First-principles data

Compound  Symmetry  System  Method  E_peak of the acceptor emission [eV]  Classical capture barrier [eV]
Hf2ON2  Iba2  substitutional Sc on the Hf site (ScHf)  the study of a defect (r²SCAN, against HSE06's band edges, with one trapped carrier's self-interaction removed)  2.55  3.59